Computed values

DFT (r2SCAN) gives LaPd4In6 (I-42m, tetragonal) a formation energy of -0.6 eV/atom.
DFT (r2SCAN) predicts that Sc6SbAs2Te3 (C2/m, monoclinic) (remark: metallic, and in good metals electrons carry most of the heat) has a bulk over shear modulus of 1.55, a longitudinal sound speed of 5.04 km/s, a transverse sound speed of 2.97 km/s, a mean sound speed of 3.29 km/s, a Debye temperature of 341 K and a minimum lattice thermal conductivity of 0.74 W/(m K).
DFT (r2SCAN) predicts that BaErF5 (C2/c, monoclinic) has a nearest neighbours (Er–F) of 2.20 Å and a nearest neighbours (Ba–F) of 2.67 Å.
DFT (r2SCAN) predicts that La4Pt2O (I4/mmm, tetragonal) has an electrons per atom (filled shells, La 5d) of 2.0, a band centre from the Fermi level (filled shells, La 5d) of -2.19 eV, an electrons per atom (filled shells, La 4f) of 0.2, a band centre from the Fermi level (filled shells, La 4f) of -2.68 eV, an electrons per atom (filled shells, Pt 5d) of 8.9 and a band centre from the Fermi level (filled shells, Pt 5d) of -3.38 eV.
DFT (r2SCAN) gives Sc6Pd5Au (Cmmm, orthorhombic) (remark: metallic, and in good metals electrons carry most of the heat) a bulk over shear modulus of 3.09, a longitudinal sound speed of 4.75 km/s, a transverse sound speed of 2.26 km/s, a mean sound speed of 2.54 km/s, a Debye temperature of 288 K and a minimum lattice thermal conductivity of 0.75 W/(m K).
hybrid DFT (HSE06) gives TbVO2(SeO3)2 (P21/m) (remark: 4f levels left out) a calculated band gap of 2.8 eV.
DFT (r2SCAN) gives LaAu6In (Pmm2) an interband ε2 (0.5 eV) of 80, an interband ε2 (0.75 eV) of 63, an interband ε2 (1 eV) of 49, an interband ε2 (1.25 eV) of 33, an interband ε2 (1.5 eV) of 27 and an interband ε2 (2 eV) of 13.
DFT (r2SCAN) gives SrCaTi2Ge2O10 (P21) a bulk over shear modulus of 2.34, a longitudinal sound speed of 6.41 km/s, a transverse sound speed of 3.34 km/s, a mean sound speed of 3.74 km/s, a Debye temperature of 481 K and a minimum lattice thermal conductivity of 1.4 W/(m K).